DFT results

HSEsol gives the (100) surface of LaGa3Al (I4mm) (6.7 Å film) (remark: doubtful) a density of states within about 0.2 eV of the Fermi level of 0.324 states/eV per atom.

PBEsol predicts that a (110) film of MnFeAl₂ (about 8 Å thick, with In for the outermost Al) has a density of states within about 0.2 eV of the Fermi level of 0.702 states/eV per atom, a spin polarisation near the Fermi level of -17.37 % and a largest spin moment on one atom of 2.696 μB.